Calculated properties

BeGdRbTe3 (Cmcm)
functional: r²SCAN+rVV10
sizes of spin moments (with spin-orbit coupling, Gd): 6.99 μB